{"formula": "NbS2", "case": "sheet", "xc": "revPBE", "work function Φ [eV]": 5.99}